formula; symmetry; functional; bulk elastic modulus [GPa]
Ti2NiB2; P4/mbm; r²SCAN; 227
La4N3F; Cmmm; r²SCAN; 117
Hf2TiO6; P21/c; r²SCAN; 199
Sr2LaFe3O9; P-3m1; r²SCAN; 177
Sc4Pt3Ga; R-3m; r²SCAN; 130
SnNbS2; P63/mmc; r²SCAN; 78
Li2Ni3AlO6 (lithium nickel aluminum oxide); C2; r2SCAN+U; 165
Ba2Bi2O5; P21/c; r²SCAN; 48